Simulation summary

Formula  Symmetry  Functional  Result
Br2CoF2K2  No. 12  r2SCAN+U  magnetisation μ_0M 0.22 T
Cu3AsS  P21/m  DFT-r2SCAN  reflectance at 450 nm 14 %; reflectance at 550 nm 49 %; reflectance at 633 nm 64 %; reflectance at 650 nm 66 %